First-principles data

orthorhombic WTi3N4 (Cmm2, orthorhombic)
functional: GGA-PBEsol
remark: without LO-TO splitting
highest-frequency Γ mode without LO–TO splitting: 614 cm^-1

tetragonal LaPdSi (I41md, tetragonal)
functional: PET-OMat-S (machine-learned potential)
E_f: -0.93 eV atom⁻¹

tetragonal Mg2Cd3Se5 (I-4m2, tetragonal), biaxial ε∥ = +0.5%, (001) plane
functional: GGA-PBEsol
strain energy Es: 0.177 meV/atom
average in-plane stress (tensile positive): 0.206 GPa

TaRu3Si2 (P4/mmm)
functional: v2-sregTM
density of states N(E) averaged over approximately EF ± 0.2 eV: 0.541 states/eV per atom